At the GGA-PBEsol level, MoSb2 [Pnnm] (+1.6% equibiaxial strain in (001)) shows a cell volume per atom of 22 A^3/atom.
At the PBE+U level, a 2D form of CrOBr (chromium oxybromide) shows a hole conductivity effective mass (directional harmonic mean) of 0.836 mₑ and a largest on-site spin moment of 3.010 μB.
At the PET-OMAD-S (machine-learned potential) level, a 2D form of BiTeI (bismuth telluroiodide) (in-plane ε_xx = ε_yy = -0.75%) shows a strain-induced change in total energy of 0.586 meV per atom and an average in-plane stress (tensile positive) of -0.236 N/m.
According to r²SCAN, ZnPtY2 [P4/mmm] (+0.5% equibiaxial strain in (001)) has a softest optical mode frequency at q = 0 (negative if unstable) of 84.51 1/cm.
According to EAM (force field), PtFe5 [Cmmm] has a cell volume per atom of 12 A^3/atom.
According to GGA-PBE, Al3Ga2Sb2As3 [Cm] (remark: doubtful: it includes the strain energy of another functional's geometry) has a ΔH_f of -0.3 eV atom⁻¹.
According to r²SCAN, Ta2NbHf2C5 [Imm2] ([100]–[001] shear strain: +2.25%) has a strain-induced change in total energy of 4.877 meV per atom and a shearing stress of 5.957 GPa.
According to r²SCAN, AlGaPSb [Pmm2] (+2% equibiaxial strain in (010)) (remark: without LO-TO splitting) has a highest phonon wavenumber at q = 0 (without LO–TO splitting) of 388 1/cm.
At the HSE level, wurtzite BeTe [P63mc] shows a calculated min. direct gap of 3.544 eV. As measured, BeTe (F-43m) has a smallest direct gap of 4.1 eV (298 K).
According to GGA-PBE, Ni2EuGe2 [I4/mmm] has an a of 4.135 angstrom, a c-axis lattice parameter of 10.06 angstrom, a density ρ of 8.007 g/cm^3 and an average nearest-neighbour interatomic distance of 2.545 angstrom. In experiments on it, a = 4.14, c = 10.1 Å (CeGa2Al2 (BaAl4) type, X-ray diffraction).
At the GGA-PBE level, KYHf2O6 [Fm-3m] shows a cell volume per atom of 14 A^3/atom.
According to GGA-PBEsol, TiAlSrLaO6 [F-43m] has a cell volume per atom of 11 A^3/atom.